Task: estimate the r2SCAN+rVV10 result for CsCoCl4 in P-1 (gap: G0W0, wavelength: 589, thickness: 500).
Answer: calculated Kane energy at the minimum direct band gap 0.05 eV

Task: estimate the r²SCAN result for monoclinic CsPH2 in P2_1/m, no. 11 (gap: G0W0, wavelength: 589, thickness: 500).
Answer: calculated Kane energy at the minimum direct band gap 0.26 eV